Computed values

According to r2SCAN+rVV10, initially bare Si0.5Ge0.5(100), with buckled dimers (p(2×2)), after adsorbing 8.2 Br per nm² (1.23 nm² surface cell) (remark: a rebuilt layer, which a real surface needn't reach; one random arrangement of the alloy; this method missed its lab check on level shifts) has a shift of the vacuum level from the unmodified surface, relative to the potential deep in the slab of 0.73 eV.
According to RPBE//r2SCAN+rVV10, AlN(10-10), with one OH on each top Al and one H on each top N, after adsorbing 2.2 HF per nm² (0.93 nm² surface cell) (remark: a rebuilt layer, which a real surface needn't reach; the starting surface has a lower form) has a shift of the vacuum level from the unmodified surface, relative to the potential deep in the slab of -0.85 eV.
According to rev-vdW-DF2//r2SCAN+rVV10, HCl-adsorbed β-Ga2O3(010) (rearranged, initially clean, 10.2 molecules/nm²) (1.37 nm² surface cell) (remark: a rebuilt layer, which a real surface needn't reach) has a shift of the vacuum level from the unmodified surface, relative to the potential deep in the slab of -0.02 eV.
At the HSE06//r2SCAN+rVV10 level, hydroxylated bixbyite In2O3(111), with 3.4 bridging OH per nm², after replacing 3.4 OH per nm² by Cl (1.78 nm² cell) shows a shift of the vacuum level from the unmodified surface, relative to the potential deep in the slab of 1.77 eV.
At the RPBE//r2SCAN+rVV10 level, initially bare wurtzite ZnO(10-10), after adsorbing 3.0 HF per nm² (1.34 nm² cell) shows a shift of the vacuum level from the unmodified surface, relative to the potential deep in the slab of 1.13 eV.
At the RPBE//r2SCAN+rVV10 level, fluorinated monoclinic ZrO2(001), with 7.5 bridging F per nm², after adsorbing 0.9 HF per nm² (1.07 nm² surface cell) shows a shift of the vacuum level from the unmodified surface, relative to the potential deep in the slab of 0.05 eV.
According to HSE06//r2SCAN+rVV10, initially bare GaN(10-10), after adsorbing 6.1 F per nm² (0.99 nm² cell) (remark: a rebuilt layer, which a real surface needn't reach) has a shift of the vacuum level from the unmodified surface, relative to the potential deep in the slab of 1.91 eV.
According to HSE06//r2SCAN+rVV10, F-adsorbed monolayer MoS2 at a coverage of 1.4 F nm⁻² (1.40 nm² surface cell) has a shift of the vacuum level from the unmodified surface, relative to the potential deep in the slab of 0.24 eV.